According to r²SCAN+U+rVV10, triclinic KNa₂ScAl₂V₈Si₁₄O₄₆ (space group No. 1) has a density of 2.25 g/cm³ and an energy above competing phases of 78 meV/atom. At the r²SCAN+U level, rhombohedral MgIn₂GeO₆ (space group No. 146) shows a density of 6.29 g/cm³. According to r²SCAN+U, CuGa2O4 (space group Pmma) has a density of 6.16 g/cm³. In experiments on CuGa2O4 (spinel, Fd-3m), the density is 6.17 g/cm³ (X-ray density). According to r2SCAN meta-GGA, NaFe4N4 (space group P-3m1) has a density of 4.91 g/cm³, an energy above competing phases of 22 meV/atom, a cohesive energy of 4.47 eV/atom and a states at Fermi level of 0.12 per eV per atom. At the r2SCAN meta-GGA level, MgSc3GeN5 (space group Pm) shows a density of 4.33 g/cm³ and a states at Fermi level of 0.04 per eV per atom. At the r²SCAN+rVV10 level, monoclinic zinc gallium selenide (ZnGaSe₂) (space group No. 6) shows a density of 5.15 g/cm³, an energy above competing phases of 24 meV/atom and a cohesive energy of 3.26 eV/atom. According to r2SCAN meta-GGA, orthorhombic cobalt tin germanide (Co₂Sn₂Ge) (space group No. 63) has a density of 7.89 g/cm³, an energy above competing phases of 184 meV/atom, a cohesive energy of 3.83 eV/atom and a states at Fermi level of 0.79 per eV per atom. At the r²SCAN+rVV10 level, PdGeSb2S6 (space group C2/m) shows a density of 4.41 g/cm³, an energy above competing phases of 31 meV/atom and a cohesive energy of 3.60 eV/atom. At the r²SCAN+rVV10 level, Mo5NiP2 (space group I4/mcm) shows a density of 9.03 g/cm³, an energy above competing phases of 159 meV/atom, a cohesive energy of 5.50 eV/atom and a states at Fermi level of 0.61 per eV per atom. At the r2SCAN meta-GGA level, monoclinic zirconium molybdenum nitride (Zr₃MoN₆) (space group No. 12) shows a density of 5.69 g/cm³, a cohesive energy of 6.23 eV/atom and a states at Fermi level of 0.035 per eV per atom. At the r2SCAN meta-GGA level, NiMoO3 (space group P-1) shows a density of 6.52 g/cm³, an energy above competing phases of 57 meV/atom and a cohesive energy of 5.44 eV/atom. At the r²SCAN+rVV10 level, LaTiSbS6 (space group Cmc21) shows a density of 4.15 g/cm³, an energy above competing phases of 130 meV/atom and a cohesive energy of 4.57 eV/atom.